Calculated properties

Q: What does r²SCAN+rVV10 give for monoclinic C₂H₃CuO₂ (space group P2₁/m, #11)?
A: The gap slope with pressure is -55.6 meV/GPa, the computed gap slope with log volume is 0.90 eV, the computed least direct gap slope with log volume is 0.58 eV and the hydrostatic bulk modulus is 16.2 GPa.

Task: estimate the r²SCAN+U result for monoclinic Sr₃CoSb₂O₉ (space group C2/m, #12).
Answer: gap slope with pressure 14.9 meV/GPa, computed gap slope with log volume -2.19 eV, computed least direct gap slope with log volume -2.17 eV, log moment slope with log volume 0.02 and hydrostatic bulk modulus 147 GPa

Q: What does DFT (r2SCAN) give for AgNbF6 (space group P42/mcm)?
A: The gap slope with pressure is -131 meV/GPa, the computed gap slope with log volume is 5.31 eV, the computed least direct gap slope with log volume is 5.28 eV and the hydrostatic bulk modulus is 40.6 GPa.

Q: What does r²SCAN+rVV10 give for triclinic C₁₆H₁₆CoN₂O₄ (space group P1̄, #2)?
A: The gap slope with pressure is -27.6 meV/GPa, the computed gap slope with log volume is 0.49 eV, the computed least direct gap slope with log volume is 0.45 eV, the log moment slope with log volume is 0.00 and the hydrostatic bulk modulus is 17.6 GPa.